Calculated properties

SiO$_2$(101) (α-cristobalite, 4.9 single silanols/nm²), band of the antisymmetric Si-O stretch of O bonded to two Si (one mode per cell) at the reacting site after the step O-H* + SiMe3(NEt2) → O-SiMe2(NEt2)* + CH4, 1.6 nm² surface cell by rev-vdW-DF2 (remark: such values missed their lab check in r2SCAN+rVV10; the product may have lower forms) -> harmonic wavenumber 1071 cm-1